| compound | case | theory | remark | surface stress σ_s parallel to the 4.97 Å side of the cell (+ tensile, − compressive) [N/m] | surface stress perpendicular to the 4.97 Å cell edge (tensile positive) [N/m] | magnitude of the surface stress f_xy (x along the 4.97 Å cell edge) [N/m] |
|---|---|---|---|---|---|---|
| a free-standing (001) film of 6 cation layers cut from tetragonal (P42/nmc) HfO2 | indexed on a 3.6 × 3.6 × 5.2 Å cell, at -1.5% biaxial strain, bare | r²SCAN+rVV10 | not checked against measurements; it may have no barrier to the lower form; only metastable | 3.26 | 3.26 | 6.29 |